Simulation summary

Formula & Space group & Case & Theory & Remark & Result \\
\hline
Ni$_2$SiO$_4$ spinel & - & +2.4% equibiaxial strain in (111), other strain components zero & rigid-ion Morse (force field) & - & strain energy E$_s$ 15.13 meV per atom; direction-averaged in-plane stress σ$_{ip}$ (positive for tension) 10.01 GPa \\
zinc-blende InSb & F-43m & +1.6% uniaxial strain along [111], other dimensions held & DFT-PBEsol & - & strain energy E$_s$ 2.107 meV per atom; uniaxial stress (+ tensile, − compressive) 1.220 GPa \\
GeSi2 & P3m1 & -3% uniaxial strain along [0001] & DFT-PBE & - & strain energy E$_s$ 10.12 meV per atom; uniaxial stress (+ tensile, − compressive) -4.995 GPa \\
orthorhombic tridymite (SiO$_2$) & C222$_1$, #20 & uniaxially strained by +1.5% along [100], zero transverse strain & PET-MAD-S 1.6 (machine-learned potential) & - & strain energy E$_s$ 0.565 meV per atom; uniaxial stress (+ tensile, − compressive) 0.840 GPa \\
ordered Hg$_{0.5}$Zn$_{0.5}$S & P3m1, #156 & +3% equibiaxial strain in (11$\bar{2}$0), other strain components zero & Stillinger-Weber (force field) & - & strain energy E$_s$ 20.57 meV per atom; direction-averaged in-plane stress σ$_{ip}$ (positive for tension) 4.478 GPa \\
Ti$_3$Cr$_3$S & Cm, #8 & (010)-plane biaxial strain: +1.6% & PET-MAD-S 1.6 (machine-learned potential) & - & strain energy E$_s$ 4.712 meV per atom; direction-averaged in-plane stress σ$_{ip}$ (positive for tension) 3.320 GPa \\
BaPbTi$_2$O$_6$ & Amm2, #38 & (001)-plane biaxial strain: -0.75% & PET-OMAD-S+D3(BJ) (machine-learned potential) & - & strain energy E$_s$ 1.508 meV per atom; direction-averaged in-plane stress σ$_{ip}$ (positive for tension) -2.677 GPa \\
ordered Ge$_{1.5}$Si$_{1.5}$N$_4$ & P$\bar{6}$, #174 & +1.6% equibiaxial strain in (0001), other strain components zero & DFT-PBEsol & - & strain energy E$_s$ 8.859 meV per atom; direction-averaged in-plane stress σ$_{ip}$ (positive for tension) 7.798 GPa \\
H2HgSnO4 & Pmc21 & +2% biaxial strain in the (001) plane, other dimensions held & DFT-r2SCAN & - & strain energy E$_s$ 5.258 meV per atom; direction-averaged in-plane stress σ$_{ip}$ (positive for tension) 4.114 GPa \\
Ag2CuSn & Pmm2 & -0.5% uniaxial strain along [001] & PET-OMat-S (machine-learned potential) & - & strain energy E$_s$ 0.029 meV per atom; uniaxial stress (+ tensile, − compressive) -0.068 GPa \\
MnTe & Cmcm, #63 & under uniaxial strain of -1% in the [010] direction & DFT-PBEsol & - & strain energy E$_s$ 0.605 meV per atom \\
Hf$_7$V & P$\bar{6}$m2, #187 & (0001)-plane biaxial strain: -1% & DFT-PBEsol & doubtful & strain energy E$_s$ 2.446 meV per atom; direction-averaged in-plane stress σ$_{ip}$ (positive for tension) -1.908 GPa \\